Computed values

formula, system, method, remark, result
adsorbate-free Ru(0001), "C atom (in C9H9O3Ru; bonded to 2 H, C and Ru) of the adsorbed product of the step Ru(dmbd)(CO)3 → C9H9O3Ru* + H* (Ru(dmbd)(CO)3 dissociates at a C-H bond of one of the diene's methyls; dmbd = 2,3-dimethylbutadiene), surface concentration Γ = 0.99 nm⁻²", r²SCAN+rVV10, the product may have lower forms, smallest bonded C–H distance 1.08 Å; max. C-H bond distance 1.12 Å; d_C-C 1.47 Å; bond distance R(C–Ru) 2.17 Å; Δz above the uppermost heavy atom of the adsorbate-free surface 2.5 Å
α-cristobalite SiO₂(101) surface with 4.9 single silanol groups per nm², "C atom (in C9H24HfN3O3; bonded to 3 H and N; one of 3 alike) of the adsorbed product of the step O-Hf(NEtMe)3* + O3 → O-Hf(NEtMe)2(NMeCHMe-OOOH)* (earlier: Hf(NEtMe)4 binds at O-H and loses NEtMe as HNEtMe), surface concentration Γ = 0.61 nm⁻²", r²SCAN+rVV10, the product may have lower forms, smallest bonded C–H distance 1.09 Å; max. C-H bond distance 1.10 Å; bond distance R(C–N) 1.45 Å; Δz above the uppermost heavy atom of the adsorbate-free surface 3.2 Å